DFT results

Crystal  Space group  System  Theory  Remark  Result
La atom inserted into amorphous AlN  -  charge +2, Fermi level at mid-gap, mean over cells' lowest sites  r2SCAN  not checked against measurements; a learned potential made the glass; charge or spin leaves the guest in some cells; the glass settled further in some cells  solution energy with bulk lanthanum as the reference state 0.09 eV; solution energy (atomic La reference) -3.84 eV
W atom inserted into amorphous Ta40W35Si25  -  relaxed from the largest voids, mean over sites  r2SCAN  not checked against measurements; a learned potential made the glass; the glass settled further at some sites  solution energy with bulk tungsten as the reference state 1.46 eV
WSi2  I4/mmm, tetragonal  one B atom captured by the Si monovacancy, B next to 5 Si and 5 W, including the vacancy's formation, B taken from B2H6 with release of H2, removed Si referred to the pure element  r2SCAN+rVV10 on rescaled r2SCAN geometries  not checked against measurements; vacancy energies converge slowly with the cell's size in this crystal  solution energy without ZPE correction 1.51 eV; ZPE-corrected solution energy (ZPE from r2SCAN) 1.13 eV
Ti2N  P42/mnm, tetragonal  Mn_Ti, rich limits set by the pure elements or spontaneous vacancies, ignoring other compounds  PBEsol on r2SCAN geometries  not checked against measurements  defect formation energy of dissolved Mn, Ti-rich chemical potentials, bulk Mn reference 1.78 eV; defect formation energy of dissolved Mn, N-rich chemical potentials, bulk Mn reference -0.43 eV
MoSi2  I4/mmm, tetragonal  W_i  optB86b-vdW on r2SCAN geometries  not checked against measurements; may not be converged with the cell's size; it pushes an atom of Mo off its site  impurity formation energy of W with μ_W = E_bulk(W) 7.52 eV
a-SiO2  -  one HCl molecule, at one cell's lowest site, centred 3.21 Å from the nearest atom of the undisturbed glass, closest contact H to O 2.01 Å  rev-vdW-DF2 on r2SCAN+rVV10 geometries  not checked against measurements; a learned potential made the glass  gas insertion energy E_ins (w.r.t. the free gas, negative for binding) -0.42 eV
Ti2AlC  P63/mmc  Cu on Ti's site  r2SCAN  not checked against measurements  E_sol(Cu), μ_Cu = E_bulk(Cu), μ_Ti = E_bulk(Ti) 3.35 eV
TiAl3  I4/mmm  Pd on Ti's site, rich limits set by the pure elements or spontaneous vacancies, ignoring other compounds  r2SCAN  not checked against measurements  defect formation energy of dissolved Pd, Ti-rich chemical potentials, bulk Pd reference 0.46 eV; defect formation energy of dissolved Pd, Al-rich chemical potentials, bulk Pd reference -1.29 eV
TiSi2  Fddd, orthorhombic  W_Si  RPBE on r2SCAN geometries  not checked against measurements  E_sol(W), μ_W = E_bulk(W), μ_Si = E_bulk(Si) 1.91 eV
a-SiBCN (8 at.% H, Si28B24N54C8H10 supercell)  -  one Ar atom, at one cell's lowest site, centred 2.98 Å from the nearest atom of the undisturbed glass, closest contact Ar to H 2.99 Å  r2SCAN+rVV10  not checked against measurements; the glass is a bond-switching model  gas insertion energy E_ins (w.r.t. the free gas, negative for binding) -0.31 eV; zero-point energy correction to the solution energy 0.01 eV
AlRh  Pm-3m, cubic  one Cl atom captured by the Al monovacancy, Cl next to 8 Rh and 6 Al, including the vacancy's formation, Cl taken from HCl with release of H2, removed Al referred to the pure element  RPBE on rescaled r2SCAN geometries  not checked against measurements  solution energy without ZPE correction 5.48 eV; ZPE-corrected solution energy (ZPE from r2SCAN) 5.47 eV
Mo2C  Pbcn, orthorhombic  H_i, most stable site, H next to 6 Mo and 2 C, H taken from H2 gas  r2SCAN+rVV10 on rescaled r2SCAN geometries  not checked against measurements  solution energy without ZPE correction 0.16 eV; ZPE-corrected solution energy (ZPE from r2SCAN) 0.16 eV
hydrogenated amorphous silicon carbonitride (SiCN:H) with 39% H (modelled as Si36N22C28H54)  -  one CH4 molecule, at one cell's lowest site, centred 2.81 Å from the nearest atom of the undisturbed glass, closest contact H to H 2.33 Å  rev-vdW-DF2 on r2SCAN+rVV10 geometries  not checked against measurements; the glass is a bond-switching model  gas insertion energy E_ins (w.r.t. the free gas, negative for binding) -0.33 eV
Ti2CN  I41/amd, tetragonal  Si_Ti, an ordered alloy  r2SCAN  not checked against measurements  E_sol(Si), μ_Si = E_bulk(Si), μ_Ti = E_bulk(Ti) 4.10 eV
NiAl  Pm-3m  B trapped at a vacancy of Ni, B next to 8 Al and 6 Ni, including the vacancy's formation, B taken from B2H6 with release of H2, removed Ni referred to the pure element  RPBE on rescaled r2SCAN geometries  not checked against measurements  solution energy without ZPE correction 2.79 eV; ZPE-corrected solution energy (ZPE from r2SCAN) 2.41 eV
Ge atom inserted into amorphous Si3N4  -  charge +1, Fermi level at mid-gap, mean over cells' lowest sites  HSE06 on r2SCAN geometries  not checked against measurements; a learned potential made the glass; the guest binds to a flaw of the glass in some cells; charge or spin leaves the guest in some cells  solution energy (atomic Ge reference) -1.20 eV